First-principles data

reduced-density amorphous InGaZnO4 (ρ = 5.53 g cm⁻³), O atom (bonded to 2 In and 1 Zn; to 3 In and 1 Zn without the defect; 3.65 Å from the defect) at interstitial H (charge +1; as a hydroxyl; nearest metals In at 2.5 Å, Zn at 2.6 Å, In at 2.6 Å, Zn at 2.7 Å and Ga at 2.9 Å) by DFT-r2SCAN (remark: not checked against measurements; a learned potential made the glass; includes a lasting rearrangement of the glass; without the cell's charged background, about 0.2 eV higher per unit of positive charge; with the core hole its sign may differ) -> initial-state O 1s binding-energy shift (relative to its element's mean in the defect-free film) 0.10 eV, initial-state O 1s binding-energy shift (relative to the same atom without the defect) -0.13 eV